Relaxed structures from a DFT study of a C vacancy near the interface of SiO2 on 4H-SiC(1-100)

They can include metastable forms and reference structures, such as a clean host or a free molecule. Learned potentials proposed many of the starting structures, and made any amorphous part.

A periodic cell (C79H4O69Si112, charge -3, net moment 1 μB), relaxed in r2SCAN:
264
Lattice="12.3112 0 0 0 10.0772 0 -0.1149 0.7693 25.09" pbc="T T T"
Si 7.667 5.218 0.225
Si 4.562 5.303 0.198
C 7.839 7.13 0.243
C 1.55 7.187 0.242
C 4.672 7.218 0.184
H 3.071 10.032 0.182
Si 10.777 5.11 0.343
Si 1.494 5.297 0.327
C 10.821 6.961 0.36
Si 3.032 2.776 1.139
C 6.098 4.606 1.06
C 9.168 4.582 1.149
Si 3.097 7.778 1.146
Si 6.244 7.811 1.101
C 12.194 9.622 1.129
Si 12.272 2.619 1.181
Si 6.12 2.715 1.158
Si 9.197 2.741 1.211
C 0.014 4.52 1.18
C 3.056 4.678 1.188
Si 12.302 7.774 1.166
C 3.073 9.644 1.21
C 6.275 9.681 1.226
Si 9.367 7.807 1.266
Si 10.223 10.094 1.737
Si 1.447 0.178 2.013
Si 4.642 0.214 2.037
C 1.531 2.077 2.036
C 4.566 2.113 2.009
C 10.708 2.076 2.039
C 7.628 2.163 2.086
Si 7.819 0.262 2.19
Si 6.126 5.229 2.892
Si 9.19 5.214 2.938
Si 12.279 5.199 2.945
C 3.066 7.14 2.928
C 6.163 7.125 2.883
C 12.286 7.1 2.936
Si 3.051 5.253 2.954
C 9.208 7.071 2.998
Si 1.504 2.695 3.811
Si 4.576 2.712 3.804
Si 7.652 2.721 3.839
Si 10.73 2.667 3.786
C 1.515 4.592 3.841
C 4.591 4.605 3.814
C 7.646 4.601 3.828
C 10.735 4.573 3.823
Si 1.504 7.748 3.814
Si 7.681 7.75 3.832
Si 4.612 7.761 3.794
Si 10.737 7.75 3.836
C 1.482 9.63 3.805
C 4.591 9.646 3.818
C 10.676 9.602 3.796
C 7.639 9.628 3.927
Si 12.215 0.168 4.647
Si 3.029 0.183 4.685
Si 6.112 0.188 4.736
Si 9.211 0.165 4.73
C 3.041 2.081 4.702
C 6.108 2.083 4.706
C 9.195 2.072 4.721
C 12.272 2.069 4.696
Si 1.502 5.224 5.61
Si 4.589 5.231 5.588
Si 7.661 5.234 5.596
Si 10.736 5.22 5.589
C 1.508 7.117 5.606
C 4.598 7.127 5.586
C 7.665 7.121 5.615
C 10.747 7.106 5.622
Si 3.034 2.701 6.47
Si 6.119 2.703 6.465
Si 9.205 2.697 6.482
Si 12.266 2.693 6.464
C 3.05 4.594 6.499
C 6.117 4.593 6.478
C 9.203 4.59 6.492
C 12.268 4.586 6.498
Si 3.048 7.747 6.481
Si 9.208 7.748 6.498
Si 12.274 7.747 6.496
Si 6.134 7.753 6.488
C 3.038 9.632 6.476
C 6.111 9.635 6.513
C 9.209 9.631 6.523
C 12.263 9.632 6.472
C 4.578 2.079 7.339
C 1.486 2.072 7.358
C 7.658 2.075 7.364
C 10.745 2.084 7.399
Si 1.488 10.246 7.356
Si 4.572 10.259 7.363
Si 7.667 10.251 7.378
Si 10.745 10.26 7.389
Si 6.118 5.227 8.239
Si 3.052 5.225 8.279
Si 9.209 5.228 8.262
Si 12.258 5.224 8.273
C 3.059 7.117 8.275
C 6.137 7.116 8.261
C 9.209 7.118 8.283
C 12.268 7.115 8.292
Si 1.479 2.692 9.123
Si 4.586 2.704 9.084
Si 7.659 2.702 9.124
C 7.653 4.593 9.106
Si 1.506 7.747 9.141
Si 4.616 7.735 9.146
C 4.584 9.619 9.14
Si 10.747 2.71 9.179
C 1.486 4.585 9.153
C 4.605 4.592 9.176
C 10.728 4.602 9.215
Si 7.671 7.752 9.151
Si 10.731 7.75 9.182
C 1.491 9.626 9.153
C 7.675 9.631 9.161
C 10.755 9.639 9.186
C 3.043 2.047 9.92
C 6.102 2.069 9.97
C 9.194 2.08 10.028
Si 3.037 10.228 10.016
Si 6.132 10.26 10.008
C -0.023 2.097 10.113
Si -0.016 10.269 10.093
Si 9.206 10.275 10.055
Si 7.647 5.235 10.846
Si 1.481 5.235 10.912
C 1.517 7.125 10.936
C 4.66 7.108 10.937
Si 4.644 5.218 10.978
Si 10.716 5.254 11.013
C 7.68 7.132 10.952
C 10.711 7.144 11.001
Si 3.029 2.693 11.611
Si 6.063 2.67 11.714
Si 9.203 2.678 11.793
C 3.03 4.584 11.751
C 9.121 4.557 11.779
Si 3.111 7.697 11.778
Si -0.035 7.763 11.81
Si 6.165 7.802 11.837
C 3.073 9.562 11.806
C 6.129 9.668 11.779
Si -0.02 2.744 11.92
C 6.204 4.547 11.866
C -0.048 4.643 11.934
Si 9.182 7.814 11.882
C -0.026 9.619 11.898
C 9.224 9.686 11.851
C 1.605 2.043 12.647
C 4.509 2.083 12.598
C 7.599 2.11 12.632
C 10.73 2.079 12.722
Si 1.563 10.226 12.667
Si 4.588 10.261 12.66
Si 7.646 10.33 12.654
Si 10.759 10.279 12.792
O 8.7 4.943 13.157
O 3.271 6.921 13.242
O 12.245 7.1 13.322
Si 2.983 5.329 13.448
Si 7.154 4.443 13.515
O 6.387 7.492 13.478
O 8.983 7.56 13.527
Si 0.083 5.501 13.608
H 10.663 2.472 13.745
O 7.308 2.837 13.9
O 2.112 2.522 13.964
Si 3.756 2.771 14.117
H 4.623 9.833 14.078
O 1.56 5.24 14.208
O 1.72 9.727 14.221
O 7.617 9.727 14.19
O 3.998 4.401 14.337
Si 7.661 8.101 14.333
O 10.827 9.851 14.391
O 11.388 5.097 14.815
O 6.658 5.125 14.867
O 4.193 2.083 15.495
O 2.8 7.752 15.745
Si 1.766 9.012 15.654
O 7.657 7.826 15.939
Si 11.196 9.42 15.904
O 0.246 8.53 15.981
Si 11.341 4.685 16.372
Si 6.118 5.168 16.378
O 11.036 3.095 16.46
O 5.087 6.421 16.459
O 9.971 8.672 16.621
O 11.52 0.614 16.841
Si 3.998 7.54 16.826
O 2.289 10.106 16.753
Si 4.197 2.852 16.913
O 5.489 3.795 16.964
O 2.961 3.879 17.105
O 10.126 5.448 17.102
O 4.637 9.041 17.089
O 0.449 4.936 17.157
Si 8.513 8.358 17.244
O 7.421 5.274 17.283
Si 11.711 2.042 17.488
O 0.955 2.43 17.72
Si 3.597 10.161 17.718
O 4.177 1.587 17.938
Si 1.54 3.938 17.854
Si 8.8 5.537 18.03
O 7.794 9.649 17.974
O 3.268 7.117 18.215
O 8.681 7.148 18.351
O 11.053 2.191 18.946
O 8.896 4.369 19.167
O 3.206 9.604 19.191
O 1.826 4.345 19.387
Si 8.049 10.206 19.518
Si 3.363 8.023 19.562
O 9.624 9.796 19.617
O 7.917 1.793 19.804
O 4.857 7.785 20.115
Si 8.581 3.262 20.353
O 11.723 8.162 20.373
O 2.116 7.609 20.468
O 7.039 9.317 20.477
Si 11.311 2.176 20.554
Si 10.7 9.384 20.762
Si 1.239 4.357 20.902
O 11.59 0.645 20.998
O 0.232 3.097 21.027
O 9.934 2.805 21.114
O 0.421 5.754 21.075
Si 0.648 7.362 21.106
Si 6.135 8.061 21.076
O 6.956 6.667 21.221
O 7.812 4.199 21.462
O 9.686 9.005 21.943
O 2.478 4.166 21.952
Si 7.829 5.676 22.197
O 9.259 6.474 22.343
O 5.492 8.315 22.516
O 0.697 7.928 22.593
Si 9.378 7.939 23.099
O 3.018 9.018 23.141
Si 2.772 4.528 23.519
O 0.852 10.341 23.648
O 10.619 1.053 23.667
O 7.328 5.52 23.732
Si 1.482 8.832 23.678
Si 4.556 8.951 23.66
O 4.117 5.45 23.762
O 5.158 10.476 23.759
O 1.476 5.429 23.904
O 7.983 8.244 23.898
O 7.843 0.908 24.037
H 10.695 5.409 24.034
O 10.655 8.172 24.056
Si 12.03 1.058 24.533
Si 6.333 1.119 24.638
Si 9.325 1.388 24.648
O 2.897 3.269 24.567
O 9.11 3.036 24.721
O -0.011 2.675 24.771
O 6.023 2.726 24.771

A periodic cell (C79H4O69Si112, charge -1, net moment 1 μB), relaxed in r2SCAN:
264
Lattice="12.3112 0 0 0 10.0772 0 -0.1149 0.7693 25.09" pbc="T T T"
Si 7.646 5.188 0.205
Si 4.557 5.284 0.189
C 7.778 7.089 0.221
C 1.524 7.203 0.238
C 4.645 7.197 0.179
H 3.076 10.037 0.18
Si 1.498 5.312 0.316
Si 10.757 5.168 0.36
C 10.756 7.05 0.389
Si 6.138 2.681 1.146
Si 3.048 2.786 1.131
C 6.097 4.574 1.06
Si 3.083 7.776 1.138
Si 6.199 7.776 1.092
C 12.227 9.657 1.144
Si -0.002 2.67 1.17
Si 9.216 2.755 1.215
C 0.008 4.56 1.175
C 9.162 4.588 1.154
C 3.053 4.683 1.188
Si 12.29 7.792 1.17
C 3.071 9.643 1.207
C 6.226 9.646 1.232
Si 9.218 7.812 1.28
Si 10.492 0.205 1.81
Si 1.484 0.202 2.025
Si 4.628 0.208 2.041
C 1.546 2.098 2.037
C 4.577 2.104 2.006
C 7.671 2.089 2.064
C 10.755 2.125 2.062
Si 7.774 0.145 2.164
Si 6.123 5.211 2.886
Si 9.185 5.214 2.938
Si 12.285 5.217 2.946
C 3.062 7.144 2.926
C 6.158 7.11 2.883
C 12.287 7.118 2.936
Si 3.053 5.256 2.951
C 9.199 7.077 3.002
C 10.683 9.633 3.75
Si 1.517 2.711 3.814
Si 4.583 2.71 3.799
Si 7.666 2.697 3.824
Si 10.75 2.702 3.816
C 1.516 4.604 3.843
C 4.591 4.601 3.813
C 7.648 4.583 3.818
C 10.738 4.593 3.825
Si 7.669 7.732 3.843
Si 1.509 7.756 3.815
Si 4.609 7.755 3.793
Si 10.737 7.755 3.819
C 1.492 9.641 3.807
C 4.591 9.642 3.822
C 7.65 9.613 3.922
Si 12.237 0.187 4.649
Si 3.036 0.188 4.692
Si 6.116 0.186 4.728
Si 9.21 0.176 4.721
C 3.049 2.084 4.702
C 6.119 2.078 4.696
C 9.21 2.078 4.72
C 12.284 2.083 4.704
Si 1.505 5.231 5.612
Si 4.59 5.228 5.586
Si 7.66 5.223 5.593
Si 10.738 5.233 5.59
C 1.509 7.126 5.607
C 4.597 7.125 5.585
C 7.662 7.111 5.619
C 10.746 7.126 5.609
Si 3.041 2.707 6.469
Si 6.125 2.703 6.459
Si 9.211 2.705 6.485
Si 12.273 2.706 6.473
C 3.051 4.598 6.499
C 6.118 4.59 6.475
C 9.207 4.596 6.489
C 12.268 4.598 6.499
Si 3.053 7.745 6.48
Si 6.129 7.747 6.486
Si 9.209 7.747 6.492
Si 12.273 7.751 6.491
C 3.037 9.634 6.48
C 6.118 9.633 6.506
C 9.214 9.633 6.51
C 12.262 9.637 6.465
C 4.585 2.079 7.333
C 1.493 2.083 7.358
C 7.664 2.081 7.358
C 10.75 2.09 7.4
Si 1.49 10.265 7.354
Si 4.578 10.261 7.361
Si 7.67 10.263 7.371
Si 10.747 10.267 7.388
Si 6.119 5.225 8.238
Si 3.05 5.225 8.282
Si 9.207 5.23 8.263
Si 12.259 5.229 8.277
C 3.057 7.12 8.275
C 6.138 7.117 8.259
C 9.209 7.122 8.277
C 12.27 7.123 8.288
Si 1.482 2.699 9.125
Si 4.589 2.706 9.082
Si 7.662 2.708 9.122
C 7.654 4.596 9.105
Si 4.615 7.734 9.148
C 1.491 9.633 9.149
C 4.587 9.617 9.133
Si 10.749 2.715 9.184
C 1.485 4.59 9.154
C 4.604 4.595 9.175
C 10.726 4.607 9.216
Si 1.507 7.746 9.151
Si 7.673 7.749 9.156
Si 10.729 7.751 9.184
C 7.677 9.634 9.152
C 10.755 9.64 9.178
C 3.047 2.049 9.918
C 6.106 2.071 9.965
C 9.194 2.081 10.027
Si 3.05 10.229 10.007
Si 6.123 10.264 9.997
Si 9.214 10.274 10.048
C -0.018 2.1 10.114
Si -0.028 10.273 10.084
Si 7.645 5.236 10.848
Si 1.479 5.237 10.919
C 1.513 7.129 10.936
C 4.659 7.115 10.94
C 7.677 7.134 10.947
Si 4.643 5.221 10.984
Si 10.716 5.259 11.019
C 10.709 7.152 11.001
Si 3.031 2.701 11.614
Si 6.064 2.677 11.715
Si 9.206 2.687 11.796
C 3.029 4.589 11.751
C 9.119 4.563 11.78
Si 3.104 7.699 11.779
Si -0.033 7.765 11.814
Si 6.17 7.802 11.838
C 3.066 9.57 11.798
C 6.133 9.676 11.77
C 9.218 9.695 11.845
Si -0.02 2.756 11.929
C 6.204 4.551 11.865
C -0.049 4.651 11.935
Si 9.173 7.817 11.881
C -0.024 9.628 11.888
C 4.511 2.091 12.596
C 7.6 2.117 12.636
C 1.607 2.051 12.653
C 10.731 2.089 12.722
Si 1.562 10.224 12.692
Si 4.585 10.277 12.654
Si 7.645 10.329 12.678
Si 10.758 10.293 12.796
O 8.697 4.944 13.155
O 3.272 6.928 13.238
O 12.239 7.108 13.321
Si 7.153 4.448 13.525
Si 2.983 5.335 13.455
O 6.379 7.497 13.472
O 8.972 7.564 13.518
Si 0.077 5.509 13.619
H 10.662 2.481 13.747
O 7.306 2.836 13.892
O 2.117 2.523 13.957
Si 3.761 2.776 14.128
H 4.617 9.822 14.06
O 1.558 5.246 14.204
O 1.716 9.725 14.228
O 7.607 9.722 14.197
O 4 4.404 14.332
Si 7.653 8.092 14.344
O 10.821 9.832 14.374
O 11.378 5.096 14.811
O 6.651 5.124 14.871
O 4.194 2.079 15.495
O 2.794 7.745 15.738
Si 1.758 9.001 15.668
O 7.65 7.814 15.94
Si 11.188 9.412 15.9
O 0.235 8.518 15.968
Si 11.335 4.683 16.374
Si 6.111 5.164 16.389
O 11.03 3.093 16.453
O 5.077 6.413 16.456
O 9.957 8.673 16.61
O 11.523 0.615 16.812
Si 3.988 7.531 16.828
O 2.279 10.097 16.759
Si 4.194 2.843 16.923
O 5.487 3.785 16.962
O 2.958 3.871 17.099
O 0.449 4.935 17.144
O 10.12 5.446 17.099
O 4.626 9.032 17.088
O 7.418 5.271 17.283
Si 8.507 8.35 17.251
Si 11.707 2.037 17.478
O 0.948 2.429 17.716
Si 3.59 10.151 17.726
Si 1.536 3.937 17.847
O 4.17 1.577 17.94
Si 8.798 5.529 18.032
O 7.781 9.637 17.973
O 3.248 7.107 18.21
O 8.68 7.141 18.354
O 11.045 2.163 18.936
O 8.894 4.358 19.166
O 3.2 9.591 19.197
O 1.814 4.35 19.381
Si 8.037 10.194 19.516
Si 3.353 8.009 19.559
O 9.612 9.781 19.617
O 7.908 1.778 19.804
O 4.85 7.762 20.105
Si 8.578 3.244 20.343
O 11.709 8.149 20.378
Si 11.305 2.161 20.542
O 2.111 7.599 20.478
O 7.031 9.301 20.481
Si 10.688 9.374 20.758
Si 1.226 4.349 20.892
O 0.225 3.085 21.019
O 11.577 10.712 21.012
O 9.93 2.787 21.11
O 0.413 5.746 21.093
Si 0.639 7.355 21.102
Si 6.131 8.034 21.058
O 6.962 6.646 21.209
O 7.815 4.176 21.463
O 2.465 4.152 21.949
O 9.675 9.004 21.95
Si 7.827 5.654 22.183
O 9.251 6.463 22.359
O 5.487 8.258 22.51
O 0.683 7.941 22.591
Si 9.359 7.933 23.093
O 3.025 9.02 23.144
Si 2.768 4.52 23.503
Si 4.567 8.922 23.639
O 10.638 1.01 23.717
O 7.326 5.484 23.724
Si 1.486 8.833 23.66
O 0.886 10.358 23.663
O 5.214 10.433 23.737
O 4.117 5.433 23.76
O 1.48 5.434 23.905
O 7.961 8.233 23.901
H 10.687 5.511 24.041
O 10.623 8.192 24.074
O 7.907 0.865 24.191
Si 12.073 1.08 24.526
O 2.893 3.268 24.569
Si 6.344 1.084 24.654
Si 9.386 1.405 24.706
O 9.166 3.042 24.732
O -0.008 2.699 24.772
O 6.041 2.691 24.763

A periodic cell (C79H4O69Si112), relaxed in r2SCAN:
264
Lattice="12.3112 0 0 0 10.0772 0 -0.1149 0.7693 25.09" pbc="T T T"
Si 7.626 5.163 0.194
Si 4.549 5.26 0.181
C 7.714 7.057 0.207
C 1.492 7.225 0.231
C 4.606 7.171 0.165
H 3.082 10.045 0.177
Si 1.498 5.336 0.304
Si 10.727 5.255 0.394
C 10.668 7.191 0.43
Si 6.16 2.636 1.131
Si 3.065 2.797 1.124
C 6.099 4.535 1.06
Si 6.139 7.738 1.08
Si 3.063 7.776 1.133
Si 0.035 2.732 1.155
Si 9.248 2.762 1.226
C -0.001 4.618 1.166
C 9.154 4.593 1.16
C 3.049 4.689 1.184
Si 12.278 7.83 1.182
C 3.073 9.645 1.201
C 6.156 9.608 1.212
C 12.299 9.701 1.153
Si 9.046 7.827 1.322
Si 10.726 0.324 1.898
Si 1.531 0.232 2.038
Si 4.61 0.2 2.044
C 7.735 1.981 2.032
C 1.565 2.127 2.033
C 4.593 2.095 2.001
C 10.812 2.191 2.076
Si 7.716 10.051 2.107
Si 6.121 5.19 2.883
Si 9.181 5.212 2.946
Si 3.055 5.259 2.949
C 3.056 7.147 2.92
C 6.151 7.091 2.876
C 12.287 7.141 2.936
Si 12.292 5.241 2.951
C 9.187 7.08 3.011
C 10.697 9.657 3.726
Si 1.531 2.728 3.819
Si 4.591 2.707 3.796
Si 7.686 2.658 3.81
Si 10.772 2.735 3.843
C 1.518 4.617 3.843
C 4.59 4.595 3.81
C 7.65 4.555 3.804
C 10.743 4.616 3.828
Si 4.603 7.747 3.794
Si 1.515 7.767 3.821
Si 10.738 7.761 3.814
C 4.595 9.636 3.82
C 1.506 9.655 3.81
Si 7.654 7.708 3.864
C 7.663 9.592 3.9
Si 3.048 0.192 4.704
Si 6.121 0.179 4.721
Si 9.213 0.183 4.716
Si 12.262 0.204 4.666
C -0.012 2.097 4.709
C 3.059 2.088 4.699
C 6.132 2.069 4.683
C 9.228 2.079 4.716
Si 1.509 5.239 5.618
Si 4.591 5.224 5.588
Si 7.659 5.204 5.594
Si 10.741 5.246 5.598
C 1.511 7.134 5.605
C 4.596 7.121 5.581
C 7.658 7.095 5.622
C 10.747 7.141 5.6
Si -0.03 2.715 6.485
Si 3.048 2.71 6.472
Si 6.132 2.698 6.456
Si 9.219 2.707 6.49
C 3.053 4.6 6.498
C 6.119 4.583 6.471
C 9.212 4.596 6.485
C 12.271 4.608 6.499
Si 3.056 7.746 6.486
Si 6.128 7.739 6.49
Si 9.208 7.745 6.494
Si 12.277 7.756 6.495
C 3.044 9.635 6.481
C 6.128 9.628 6.493
C 9.219 9.633 6.494
C 12.267 9.643 6.461
C 4.593 2.077 7.328
C 1.5 2.086 7.358
C 7.671 2.08 7.353
C 10.756 2.092 7.398
Si 1.498 10.269 7.361
Si 4.586 10.26 7.361
Si 7.675 10.263 7.369
Si 10.751 10.271 7.389
Si 6.121 5.222 8.24
Si 3.053 5.226 8.286
Si 9.209 5.23 8.266
Si 12.262 5.233 8.283
C 3.059 7.121 8.273
C 6.139 7.114 8.257
C 9.211 7.124 8.271
C 12.272 7.127 8.284
Si 1.487 2.702 9.13
Si 4.594 2.705 9.082
Si 7.665 2.708 9.124
C 7.656 4.596 9.101
C 1.494 9.635 9.147
C 4.593 9.617 9.128
C 7.682 9.634 9.145
Si 10.753 2.717 9.188
C 1.488 4.592 9.153
C 4.606 4.594 9.172
C 10.729 4.609 9.214
Si 1.51 7.748 9.154
Si 4.618 7.733 9.151
Si 7.674 7.749 9.156
Si 10.73 7.753 9.186
C 10.757 9.642 9.172
C 3.052 2.05 9.916
C 6.111 2.071 9.962
C 9.197 2.082 10.025
Si 3.055 10.23 10.008
Si 6.128 10.264 9.997
Si 9.217 10.275 10.048
C -0.015 2.102 10.112
Si -0.026 10.274 10.085
Si 7.646 5.236 10.849
Si 1.482 5.238 10.922
C 1.515 7.13 10.934
C 4.661 7.114 10.937
C 7.68 7.134 10.942
Si 4.646 5.221 10.987
Si 10.718 5.261 11.022
C 10.711 7.154 10.997
Si 3.034 2.701 11.615
Si 6.066 2.677 11.717
Si 9.209 2.687 11.798
C 3.031 4.589 11.75
C 9.121 4.564 11.779
Si 3.106 7.699 11.78
Si -0.032 7.767 11.814
Si 6.172 7.802 11.837
C 3.069 9.571 11.794
C 6.137 9.676 11.766
C 9.22 9.695 11.841
Si -0.017 2.757 11.931
C 6.206 4.55 11.862
C -0.047 4.652 11.933
Si 9.175 7.818 11.88
C -0.022 9.629 11.884
C 4.514 2.091 12.595
C 7.603 2.117 12.635
C 1.609 2.051 12.652
C 10.733 2.089 12.721
Si 1.565 10.224 12.692
Si 4.588 10.277 12.654
Si 7.647 10.328 12.678
Si 10.76 10.293 12.796
O 8.697 4.945 13.152
O 3.275 6.927 13.235
O 12.239 7.108 13.318
Si 7.154 4.448 13.527
Si 2.986 5.335 13.458
O 6.381 7.494 13.467
O 8.973 7.563 13.514
Si 0.078 5.509 13.621
H 10.664 2.481 13.746
O 7.307 2.835 13.89
O 2.119 2.524 13.953
Si 3.763 2.774 14.13
H 4.621 9.817 14.058
O 1.559 5.246 14.202
O 1.717 9.72 14.224
O 7.608 9.719 14.194
O 4.002 4.402 14.331
Si 7.654 8.089 14.343
O 10.819 9.827 14.37
O 11.376 5.093 14.807
O 6.647 5.124 14.87
O 4.192 2.074 15.495
O 2.792 7.739 15.732
Si 1.756 8.996 15.665
O 7.648 7.809 15.937
Si 11.185 9.407 15.897
O 0.232 8.512 15.961
Si 11.333 4.681 16.372
Si 6.107 5.158 16.39
O 11.026 3.092 16.454
O 5.071 6.406 16.462
O 9.953 8.671 16.609
O 11.523 0.611 16.806
Si 3.981 7.523 16.828
O 2.275 10.091 16.757
Si 4.194 2.837 16.925
O 5.489 3.777 16.961
O 2.96 3.868 17.102
O 0.449 4.934 17.136
O 10.12 5.445 17.099
O 4.62 9.022 17.095
Si 8.504 8.344 17.248
O 7.417 5.266 17.281
Si 11.707 2.032 17.472
O 0.946 2.428 17.715
Si 3.585 10.145 17.726
Si 1.534 3.936 17.841
O 4.167 1.569 17.941
Si 8.796 5.526 18.027
O 7.772 9.629 17.972
O 3.229 7.1 18.207
O 8.676 7.137 18.355
O 11.045 2.147 18.934
O 8.892 4.354 19.166
O 3.19 9.586 19.198
O 1.8 4.352 19.378
Si 8.022 10.189 19.51
Si 3.339 8.003 19.552
O 9.598 9.779 19.623
O 7.896 1.772 19.803
O 4.838 7.749 20.097
Si 8.573 3.235 20.332
O 11.692 8.148 20.38
Si 11.298 2.156 20.536
O 2.102 7.599 20.486
O 7.02 9.292 20.484
Si 10.674 9.374 20.759
Si 1.212 4.347 20.884
O 0.212 3.083 21.025
Si 6.122 8.018 21.039
O 11.559 10.711 21.036
O 9.921 2.775 21.108
O 0.403 5.746 21.102
Si 0.626 7.354 21.096
O 6.964 6.635 21.197
O 7.816 4.165 21.464
O 2.45 4.145 21.947
O 9.664 9.01 21.962
Si 7.823 5.643 22.169
O 9.241 6.466 22.373
O 5.476 8.211 22.503
O 0.657 7.952 22.589
Si 9.335 7.938 23.095
O 3.016 9.015 23.134
Si 2.762 4.515 23.491
Si 1.476 8.841 23.642
Si 4.558 8.892 23.615
O 7.324 5.461 23.718
O 0.899 10.379 23.656
O 5.23 10.398 23.702
O 10.641 0.957 23.822
O 4.119 5.413 23.754
O 1.485 5.445 23.904
O 7.936 8.237 23.91
H 10.671 5.662 24.061
O 10.582 8.229 24.103
O 7.923 0.845 24.267
Si 12.119 1.11 24.533
Si 6.323 1.052 24.646
O 2.886 3.268 24.568
O 6.043 2.66 24.744
Si 9.387 1.404 24.756
O -0.007 2.732 24.765
O 9.226 3.032 24.751
